Simulation summary

Crystal	Functional	net atoms-in-molecules (AIM) charge of the adsorbate [e]	ΔΦ upon adsorption (1 adsorbate per 0.93 nm²) [eV]	Maximum harmonic vibrational wavenumber of the adsorbate [1/cm]
Ru(cyclo[C(CHCH3)CHCHCHCH]) adsorbed on Ru(10-11)	rev-vdW-DF2	-0.44	-1.12	3087